Computed values

With r2SCAN+rVV10, we obtain for a surface O atom (bonded to Si, and to Si of the adsorbate; 0.3 Å below the adsorbate-free surface's top heavy atom) beside the adsorbed product of the step O-H* + SiH2(NHtBu)2 → O-SiH2(NHtBu)* + tBuNH2 on OH-terminated α-cristobalite SiO2(101) bearing 4.9 single Si–OH groups per square nanometer (coverage 0.61 per nm²) (remark: the product may have lower forms) a d_O-Si of 1.60 angstrom and a surface–adsorbate O–Si bond length of 1.62 angstrom.